DFT results

According to PET-OMat-S (machine-learned potential), D022-Mn3Ga [I4/mmm] (uniaxial strain ∥ [001]: -1%) has a lowest optical phonon at the zone centre (negative if imaginary) of 178.4 cm⁻¹.
At the HSE03 level, HfTi3CN3 [Pm-3m] (on the lattice of HfZr3CN3) shows a density of states within about 0.2 eV of the Fermi level of 0.403 states/eV per atom.
At the PET-OMAD-S (machine-learned potential) level, Hf2Ti3Pt intermetallic [R-3m] (remark: without LO-TO splitting) shows a top optical phonon of 321 cm⁻¹.
According to r2SCAN meta-GGA, ScAl2N3 [P-6m2] (+1.5% uniaxial strain along [1-100]) has a theoretical band gap of 2.9 eV.